DFT results

DFT-PBEsol predicts that K4IBrCl2F4 [Amm2] has a static permittivity of 8.
PET-OMat-S (machine-learned potential) gives monoclinic AuAs [P21/m, #11] (remark: without LO-TO splitting) a top optical phonon of 157 cm-1.